DFT results

## Rh$_4$BiP$_3$S$_4$ (space group R3, rhombohedral)
WC results
remark: doubtful: it includes the strain energy of another functional's geometry
RhBiS–RhPS mixing energy (P213 endmembers as reference): 88.39 meV/atom